Simulation summary

Q: What does SCAN give for GaAl5In6P10As2 in P1?
A: The hole conductivity effective mass (directional harmonic mean) is 0.248 m_0.

Task: estimate the GGA-PBE result for Cs2Ga2Te3S in P1.
Answer: hole conductivity effective mass (directional harmonic mean) 1.325 m_0 and mixing enthalpy with respect to C2/c CsGaS2 and C2/c CsGaTe2 10.94 meV/atom

Q: What does r²SCAN give for ZnBe2F6 in C222?
A: The hole conductivity effective mass (directional harmonic mean) is 3.817 m_0.

Task: estimate the GGA-PBE result for PbZnSe2 in R3m.
Answer: hole conductivity effective mass (directional harmonic mean) 0.396 m_0

Task: estimate the GGA-PBEsol result for LaGe2NbO8 in I-4m2 (remark: doubtful).
Answer: hole conductivity effective mass (directional harmonic mean) 0.835 m_0

Task: estimate the LDA result for BaCaMo2O8 in I-4 (remark: doubtful).
Answer: hole conductivity effective mass (directional harmonic mean) 2.435 m_0

Task: estimate the r²SCAN result for Al2AsP in Cm.
Answer: hole conductivity effective mass (directional harmonic mean) 0.398 m_0

Q: What does LDA give for Sn2Zn2CdMgO8 in C2/m (remark: doubtful)?
A: The hole conductivity effective mass (directional harmonic mean) is 1.430 m_0.

Task: estimate the PBE+D3(BJ) result for a sheet of 24H-cadmium iodide (1 layer).
Answer: hole conductivity effective mass (directional harmonic mean) 0.747 m_0

Task: estimate the r2SCAN+D3(BJ) result for Al2In3As4P in P1.
Answer: hole conductivity effective mass (directional harmonic mean) 0.179 m_0

Q: What does GGA-PBEsol give for a sheet of ordered GeS0.5Se0.5 in Pmc21 (3 layers)?
A: The hole conductivity effective mass (directional harmonic mean) is 0.419 m_0.

Task: estimate the LDA result for In2Ga2MgCdO8 in Cm (remark: doubtful).
Answer: hole conductivity effective mass (directional harmonic mean) 3.697 m_0